First-principles data

compound; system; theory; remark; spin density integrated over the atom's Voronoi cell [electrons]
Si; C-N pair (C_Si–N_Si), charge 0, spin 1/2, about C3v symmetry, nucleus: C with 3 Si at 1.90 Å, part of the defect and with the most spin; PBEsol on HSE06 geometries; sensitive to the k-mesh; 0.174